Simulation summary

Cr2ScTe4 (010) surface (C2/m, No. 12), 9.9-Å-thick slab; DFT-r2SCAN; specific surface energy 0.60 J/m²
SnPd3 (I4/mmm, No. 139); DFT-HSE06; density of electronic states g(E) within roughly 0.2 eV on either side of the Fermi level 0.265 states/eV per atom; avg. Fermi velocity v_F 10.43 10⁵ m/s
Zr6Hf18N11F (Cm, No. 8); HISS; density of electronic states g(E) within roughly 0.4 eV on either side of the Fermi level 0.405 states/eV per atom
Ga8Ru3Y3 (C2/m, No. 12), substitutional Cu impurity at the Ru site (Cu_Ru) (4-fold site), 1 out of 6; DFT-r2SCAN; substitutional energy 0.23 eV